[r²SCAN on r²SCAN+rVV10 geometries] Pca2_1 HfO2 (111) slab in vacuum (6 cation layers), polar along c, 1×2 in-plane supercell, 2 ion pairs adsorbed (OH⁻ on the positive side, H⁺ on the negative side), 2 substitutional aluminum on hafnium sites and 1 oxygen vacancy per 90 Å² supercell, dopants in the cation plane nearest the positive polar surface (remark: the same calculation in r2SCAN+rVV10 missed its lab check; includes a lasting rearrangement of the host): dopant segregation energy referenced to the central layers of the film (negative values favour segregation) = -1.331 eV per Al
[one-shot HSE06 on r²SCAN+rVV10 orbitals and geometries] free-standing (001) slab of monoclinic (P21/c) ZrO2 with 6 cation layers, 2 × 1 lateral supercell, no passivation, Al_Zr ×2 and V_O ×1 per 54 Å² cell, dopants in the outermost cation plane (remark: the same calculation in r2SCAN+rVV10 missed its lab check; the doped film is only metastable with the dopants in the middle): dopant segregation energy referenced to the central layers of the film (negative values favour segregation) = -0.667 eV per Al
[r²SCAN+rVV10] free-standing TiO2(110) thin film (rutile, P42/mnm, 6 cation layers), 2×1 surface cell, unpassivated surfaces, 1 Al_Ti and 1 F_O co-doping per 38 Å² supercell, dopants in the first (outermost) cation layer (remark: this method missed its lab check): dopant segregation energy referenced to the central layers of the film (negative values favour segregation) = -0.151 eV per Al